CdTiO₃ (R3c) was studied in DFT-HSE06, where its calculated Eg equals 3.9 eV. In the lab, CdTiO3 (phase not stated) shows a band gap of 2.8 eV.
CsK₂Au₃Bi₂ (R3̄m) was studied in optPBE-vdW, where its bulk modulus B0 equals 19 GPa.
Sr₂MnSO₆ (Fm3̄m) was studied in DFT-HSE06 (remark: not the ground state), where its electron effective mass m* equals 0.38 m_e.
Ir₇In (Fm3̄m) was studied in SCAN, where its ΔHf equals 0.1 eV/atom.
Na₂HgSiSe₄ (I4̄2m) was studied in DFT-PBEsol, where its electron effective mass m* equals 0.22 m_e.
Within DFT-r2SCAN, Rb2AuBr (R-3m) is found to have a mean atomic volume of 42 Å³ per atom.
Mg₃HgO₄ (C2/m) was studied in DD-r²SCANH, where its calculated Eg equals 3.1 eV.
Within DFT-HSE06, Al2B3N5 (I-4m2) (at 5 GPa) is found to have a mean atomic volume of 7 Å³ per atom.
Within PBEsol+U, AlB2-type CaSi₂ is found to have a lowest optical phonon frequency at Γ (imaginary shown as negative) of 50.10 cm⁻¹.
Within AM05, GaAl₂B₂Sb₅ (R3m) (uniaxial strain ε = -1% along [0001]) is found to have a mean atomic volume of 24 Å³ per atom.
GaPbIO₆ (P312) was studied in DFT-r2SCAN, where its harmonic mean of the directional hole effective masses equals 0.651 m_e.
Within SOGGA, CsCdBiBr₆ (P312) is found to have an arithmetic mean of the Voigt and Reuss shear moduli of 4.08 GPa, an E_VRH of 11.01 GPa, a second-order elastic constant C11 of 21.95 GPa, a second-order elastic constant C12 of 12.37 GPa and a second-order elastic constant C13 of 9.41 GPa.